Computed values

## CaIn5S8 [F-43m]
r2SCAN+rVV10 results
spectral reflectance R(λ) at 450 nm: 22 %
spectral reflectance R(λ) at 550 nm: 18 %
spectral reflectance R(λ) at 633 nm: 15 %
spectral reflectance R(λ) at 650 nm: 15 %